{"formula": "monolayer PbI2 on NiAl(110)", "xc": "r2SCAN+rVV10 with HSE06 band edges", "remark": "this method failed a lab check: a barrier's change between two contacts, against spectra", "electron barrier [eV]": 0.331}
{"formula": "Ca2In–GaN(0001) interface", "xc": "r2SCAN with HSE06 band edges", "remark": "this method failed its lab check", "electron barrier [eV]": 0.95, "hole barrier [eV]": 2.20}
{"formula": "1L-Bi2Te3 supported on Au(100)", "xc": "r2SCAN+rVV10 with HSE06 band edges", "remark": "this method failed a lab check: a barrier's change between two contacts, against spectra", "electron barrier [eV]": -0.728, "hole barrier [eV]": 1.166}
{"formula": "LaIr5–4H-SiC(0001) interface", "xc": "r2SCAN with HSE06 band edges", "remark": "this method failed its lab check", "electron barrier [eV]": 2.02, "hole barrier [eV]": 1.12}
{"formula": "a-Al0.8Be0.2O1.4/4H-SiC interface", "xc": "r2SCAN with hybrid band edges", "remark": "a learned potential made the glass; this method failed a lab check: barrier for electrons", "electron barrier [eV]": 1.076}
{"formula": "a-Ti0.8Mg0.2O1.8/4H-SiC interface", "xc": "r2SCAN with hybrid band edges", "remark": "a learned potential made the glass; this method failed a lab check: barrier for electrons", "electron barrier [eV]": -0.276}